ωB97M(2)//PBE0-D3(BJ) predicts that the gas-phase reaction W(OEt)5 → WH(OEt)4 + MeCHO (remark: not checked against measurements) has a ΔrH(298 K) of 181.1 kJ/mol.
r2SCAN-D4//ωB97X-D3(BJ) gives the gas-phase ligand exchange TaCl5 + AlI3 → TaCl4I + AlClI2 (remark: not checked against measurements) a reaction enthalpy ΔH<sub>r</sub> (298 K) of 4.5 kJ/mol.
r2SCAN-D4//ωB97X-D3(BJ) predicts that the bimolecular oxidative-addition reaction between Co(CH<sub>2</sub>CHCH<sub>2</sub>)(CO)<sub>2</sub>(g) and H<sub>2</sub>O(g) producing CoH(CH<sub>2</sub>CHCH<sub>2</sub>)(OH)(CO)<sub>2</sub>(g) (remark: the same calculation in ωB97M-V missed its lab check on transition metals' reaction enthalpies; a species has a lower, rearranged form) has a reaction enthalpy ΔH<sub>r</sub> (298 K) of 74.5 kJ/mol.
PBE0-D3(BJ) predicts that the gas-phase reaction Al(CH3)2Cp → Al(CH3)Cp + CH3 (remark: not checked against measurements) has a heat of reaction, ΔH, at 298 K of 310.4 kJ/mol and a ΔrS at 298 K, 1 bar of 152 J/(mol K).
r2SCAN-D4//PBE0-D3(BJ) predicts that the gas-phase reaction TiF4 + H2O → TiF3(OH) + HF (remark: not checked against measurements) has a ΔrH(298 K) of 43.1 kJ/mol.
CCSD(T)//PBE0-D3(BJ) predicts that the gas-phase reaction HCHO → CO + H2 (remark: not checked against measurements) has a heat of reaction, ΔH, at 298 K of -3.5 kJ/mol.
optB88-vdW//PBE0-D3(BJ) predicts that the gas-phase reaction Mo(acac)3 → Mo(acac)2 + acac (acac: acetylacetonate) (remark: not checked against measurements) has a heat of reaction, ΔH, at 298 K of 418.2 kJ/mol.
RPBE//PBE0-D3(BJ) gives the gas-phase reaction CF2CCHCCF → CF2CCCCF + H a heat of reaction, ΔH, at 298 K of 303.2 kJ/mol.